Simulation summary

crystal; symmetry; system; functional; result; experimental value
tetragonal Tl3BaCl5; I4/mmm; -; an optimally tuned hybrid with spin-orbit coupling; theoretical bandgap 4.49 eV; -
rhombohedral KSc(CO3)2; R-3; -; r²SCAN+rVV10; net magnetization 0.00 Bohr magnetons per atom; -
Nd2O2Te; I4/mmm; -; DFT (PBE); "theoretical density 6.89 g/cm^3; E_compound − E_competing phases -149 meV per atom"; -
tetragonal Tl2MnGeTe4; I-42m; -; r²SCAN+rVV10; theoretical smallest direct band-gap energy E_g,dir 0.57 eV; -
orthorhombic Cu2FeGaS4; P2221; -; DFT (r2SCAN); formation enthalpy -0.62 eV/atom; -
cubic CeCu3Ru4O12; Im-3; -; r²SCAN+U; net magnetization 0.15 Bohr magnetons per atom; -
monoclinic BaSb2O4; C2/c; -; DFT (r2SCAN); V/N 17.7 A^3/atom; -
monoclinic AgGaSiTe4; Pc; -; DFT (r2SCAN); V/N 31.6 A^3/atom; -
tetragonal CaHg2Al2; I4/mmm; spin polarisation off; DFT (r2SCAN); "theoretical density 7.45 g/cm^3; E_coh 2.36 eV/atom; DOS(E_F) 0.34 per eV per atom"; -
Y7Te8I5; Cm; gap: HSE06, wavelength: 589, thickness: 500; an independent-particle absorption spectrum (r²SCAN+D4, shifted to HSE06's gap); "theoretical absorption onset relative to the band gap 0.58 eV; difference in optical absorption threshold between polarizations 0.77 eV; absorption coefficient at 589 nm 0.85 per μm; maximum theoretical power conversion efficiency (PCE) of a solar absorber layer 500 nm thick 18.1 %"; -
cubic lanthanum nickel manganite (La2NiMnO6); Fm-3m; -; DFT (PBE); formation enthalpy -2.41 eV/atom; -
cubic V2WRu; Fm-3m; -; DFT (r2SCAN); bulk modulus B 268 GPa; -
hexagonal SrHSeI; P63mc; -; r²SCAN+rVV10; net magnetization 0.00 Bohr magnetons per atom; -
Cs2NaVTe4; C2; -; hybrid DFT (HSE06); theoretical smallest direct band-gap energy E_g,dir 1.53 eV; -
rhombohedral Bi2CuFeO6; R3; -; r²SCAN+U; "highest magnetic moment on any atom 3.78 Bohr magnetons; magnetisation μ_0M 0.29 T; energy of the lowest non-ferromagnetic order relative to the ferromagnetic state 100 meV per magnetic atom"; -
rhombohedral BiAlO3; R-3; -; r²SCAN+rVV10; "theoretical density 6.70 g/cm^3; E_compound − E_competing phases 63 meV per atom; E_coh 5.28 eV/atom"; BiAlO3 (perovskite, R3c): density = 8.201 g/cm³ (from unit-cell volume)
orthorhombic CsRbTe3; Cmc21; -; r²SCAN+rVV10; net magnetization 0.00 Bohr magnetons per atom; -
tetragonal Gd2BeSi2; P4/mbm; -; DFT (r2SCAN); "highest magnetic moment on any atom 7.12 Bohr magnetons; magnetisation μ_0M 0.00 T; absolute spin polarisation at the Fermi level 0.0 %; energy of the lowest non-ferromagnetic order relative to the ferromagnetic state -26 meV per magnetic atom"; -
monoclinic NaSr2BrO6; C2/m; -; GW (G₀W₀@r²SCAN); theoretical bandgap 4.02 eV; -
monoclinic TlBaO2Br; C2/m; -; hybrid DFT (HSE06); net magnetization 0.00 Bohr magnetons per atom; -
TiReP; Pnma; no spin; DFT (r2SCAN); V/N 14.2 A^3/atom; -
monoclinic ordered Cs0.25Li0.75N3; C2; -; DFT (r2SCAN); theoretical smallest direct band-gap energy E_g,dir 4.78 eV; -
rhombohedral Li3Ni4MnO8; R-3m; -; DFT (r2SCAN); V/N 8.4 A^3/atom; -
rhombohedral Cd4GaSbTe4; R3m; -; r²SCAN+D3; net magnetization 0.00 Bohr magnetons per atom; -
hexagonal ZrTaN2; P63/mmc; -; DFT (r2SCAN); net magnetization 0.00 Bohr magnetons per atom; -
monoclinic HfZr2O6; C2/c; -; DFT (r2SCAN); formation enthalpy -3.73 eV/atom; -
monoclinic Ca2PbIrO6; P21; -; DFT (r2SCAN); V/N 13.3 A^3/atom; -
orthorhombic LaBi2; Pnnm; -; r²SCAN+rVV10; "theoretical density 9.63 g/cm^3; E_compound − E_competing phases -16 meV per atom; E_coh 3.99 eV/atom; DOS(E_F) 0.42 per eV per atom"; -
tetragonal Ti2Os4GaAs; P4/mmm; -; DFT (r2SCAN); formation enthalpy -0.38 eV/atom; -
Pt3Ga; I4/mcm; -; DFT (r2SCAN); "shear modulus 63.5 GPa; Young modulus 175 GPa"; -
monoclinic magnesium pyroarsenate (Mg2As2O7); Cm; -; hybrid DFT (HSE06); theoretical bandgap 2.78 eV; -
monoclinic Cs2Cd3SnAs4; Cm; -; r²SCAN+rVV10; net magnetization 0.00 Bohr magnetons per atom; -